Simulation summary

harmonic transition-state theory on r2SCAN+rVV10//rev-vdW-DF2 run on surface reaction SiH3Cl* → SiH2Cl* + H* on NiSi (111), Ni/Si-terminated, carrying 1.9 EtCp per nm² beforehand, surface cell area 1.54 nm² (remark: the same calculation in rev-vdW-DF2 missed its lab check on clean surfaces' barriers; no saddle, as the path falls straight to the products) finished: common logarithm of the rate constant of the back reaction in s⁻¹ per site, at 300 °C and unit coverages = 0.8, log10 of the reactive sticking coefficient at 300 °C, neglecting site blocking by the layer = -0.1
harmonic transition-state theory on rev-vdW-DF2 run on dissociation of adsorbed HCHO into adsorbed HCO and H on Ru(0001) with 1.3 preadsorbed ethylbenzene molecules per nm², 1.59 nm² cell, PhEt: ethylbenzene (remark: this method missed its lab check on clean surfaces' barriers; an adsorbed state may be short-lived) finished: common logarithm of the rate constant of the back reaction in s⁻¹ per site, at 300 °C and unit coverages = 7.6